DFT results

Compound & Space group & Method & Result \\
\hline
Sr2PtAuZn12 intermetallic & I4/mmm & DFT-PBEsol & volume 18.8 Å³ per atom \\
V4N (vanadium nitride) & Pm-3m & MACE-MPA-0 (machine-learned potential) & lowest optical phonon at the zone centre (negative if imaginary) 129.5 cm⁻¹ \\